Calculated properties

Calculations on rhombohedral TaLi$_2$SbO$_6$ (space group R$\bar{3}$) with revTPSS yield a calculated lowest direct bandgap of 3.532 eV.

With PBE0@PBE, we obtain for a two-dimensional crystal of PbSeO$_3$ a calculated lowest direct bandgap of 5.779 eV.

With HSE06@PBE, we obtain for CsKClI (space group R3m) (+3.38% shear strain between [1-100] and [0001]) a calculated lowest direct bandgap of 4.700 eV.

With DFT (LDA), we obtain for zinc blende GaAs (-1.2% biaxial strain parallel to (110)) a calculated lowest direct bandgap of 0.509 eV. Experiment gives unstrained GaAs (zincblende, F-43m) a band gap of 1.43 eV.

Calculations on a two-dimensional crystal of MoSSe with HSEsol yield a calculated lowest direct bandgap of 2.087 eV.

With DFT-r2SCAN, we obtain for hexagonal BiTlS$_2$ (space group P6$_3$/mmc) a calculated lowest direct bandgap of 0.707 eV. In the lab, BiTlS2 (R-3m) shows a band gap of 0.4 eV.

With DFT (LDA), we obtain for monoclinic Hg$_2$SeTe (space group P2) a calculated lowest direct bandgap of 0.496 eV.

With PBE+D3, we obtain for rhombohedral Ge$_2$SiN$_4$ (space group R3m) (+0.75% biaxial strain parallel to (0001)) a calculated lowest direct bandgap of 1.862 eV.

Calculations on cubic TiZrBa$_2$O$_6$ (space group Fm$\bar{3}$m) with DFT-HSE06 yield a calculated lowest direct bandgap of 3.819 eV.

With GLLB-SC, we obtain for monoclinic InCu$_2$ScO$_4$ (space group C2/m) (-1% biaxial strain parallel to (001)) a calculated lowest direct bandgap of 2.998 eV.

Calculations on a two-dimensional crystal of GaInS$_2$ (+1.5% in-plane biaxial strain) with HSE06@PBE yield a calculated lowest direct bandgap of 2.744 eV.

With DFT-HSE06, we obtain for CuPt-ordered GaInAs$_2$ (space group R3m) a calculated lowest direct bandgap of 0.481 eV. Experimentally, Ga0.5In0.5As (alloy, F-43m) has a band gap of 0.72 eV (polycrystal, 300 K, direct, n = 5e16 to 2.5e18 cm-3, photoconductivity).